We ran rev-vdW-DF2//r²SCAN+rVV10 on the reaction PH3 → PH2* + H* (opening one of the surface's Si-Si bonds) on Si(110):H with one Si–H bond per top-layer atom (1.25 nm² cell) (remark: r2SCAN+rVV10 missed its lab check on barriers) and found that its activation barrier (from the adsorbed state) is 1.81 eV and its transition-state energy (relative to the separated reactants) is 1.66 eV. We ran LAK on r²SCAN geometries on a Zn atom (bonded to 4 O at 1.91 to 2.09 Å) in amorphous In-Ga-Zn-O (In:Ga:Zn = 5:1:6) (defect-free, quenched sample 4) (remark: such values missed their lab check; a learned potential made the glass) and found that its quadrupole coupling C_Q of ⁶⁷Zn is 21.9 MHz. When amorphous HfO2 with 2.5 HF nm⁻² adsorbed on the clean surface (1.20 nm² cell) is calculated with HSE06//r²SCAN+rVV10 (remark: a rebuilt layer, which a real surface needn't reach; one patch of a glass that a learned potential made), the highest occupied level of the slab's upper half (relative to vacuum) is -7.05 eV and the lowest unoccupied level of the slab's upper half (relative to vacuum) is -1.65 eV. When N on O's site in wurtzite ZnO in P63mc (charge -1, atom: Zn with 1 N at 1.91 Å and 3 O at 2.01 to 2.02 Å, 1.9 Å from the defect) is calculated with HSE06 ΔSCF on r²SCAN geometries (remark: such values missed their lab check, which had only other elements), the core-level Zn 2p binding-energy shift (relative to the perfect crystal) is -1.06 eV. We ran RPBE on TiN in Fm-3m (in tension along [111], other stresses relaxed) (remark: not checked against measurements; in r2SCAN an instability sets in before the peak) and found that its engineering tensile strain at the peak stress is 42.5 %. When gaseous NbOCl2 (name: dichlorooxoniobium) is calculated with ωB97X-D3(BJ), the Nb-O distance is 1.674 Å, the Nb-Cl distance (center to ligand) is 2.298 Å, the Cl-Nb-Cl angle is 129 degrees and the Cl-Nb-O angle is 116 degrees. When the ligand transfer F* + SiCl2(CH3)2 → Cl* + SiFCl(CH3)2, which hands Cl to a top Ti atom (originally bonded to 4 O and 2 F) on fluorinated anatase TiO2(101) with an F coverage of 10.3 nm⁻² (1.16 nm² cell) is calculated with transition-state theory on r²SCAN+rVV10 (remark: this method missed its lab check on barriers), the log10 of the rate of crossing the barrier in s⁻¹ (from the gas at 1 Torr, per free site, 150 °C) is -11.2, the log10 of the rate of crossing the barrier in s⁻¹ (from the gas at 1 Torr, per free site, 250 °C) is -9.0, the log10 of the rate of crossing the barrier in s⁻¹ (from the gas at 1 Torr, per free site, 350 °C) is -7.5, the log10 of the rate constant of crossing the barrier in s⁻¹ (from the adsorbed state, 150 °C) is -3.3, the log10 of the rate constant of crossing the barrier in s⁻¹ (from the adsorbed state, 250 °C) is -0.4 and the log10 of the rate constant of crossing the barrier in s⁻¹ (from the adsorbed state, 350 °C) is 1.5. We ran RPBE//rev-vdW-DF2 on layer of Si adatoms on the (110) surface of W (1.14 nm² cell) (remark: lies above a mixture of thinner and denser layers in rev-vdW-DF2) and found that its mean formation energy per adsorbate (7.9 per nm², against SiH4(g) and H2(g)) is -0.90 eV.